Computed values

- Hf2CoNi6 (001) surface (No. 12), 17.8 Å film: r²SCAN+rVV10 workfunction 4.97 eV
- NaCrF6 (No. 225), Ca at the Na position (Ca_Na), 1 in 4: r²SCAN+rVV10 spin polarization near the Fermi level 100 %, total spin magnetic moment of the cell 5 μB, largest on-site spin moment 1.229 μB